DFT results

SevenNet-l3i5 (machine-learned potential) gives SrPbZr₂Se₆ (Pmn2₁) (remark: doubtful: the cell and its end members may not have kept one structure) an energy of mixing from SrZrSe3 and PbZrSe3 in the Pnma structure of 16.80 meV/atom.